{"formula": "CdAs₂", "sg": "Pna2₁, No. 33", "case": "carriers: holes, per-atom: 0.1", "xc": "r²SCAN", "logarithmic mean energy of the phonons that couple with 0.1 holes per atom in r2SCAN [meV]": 7.6}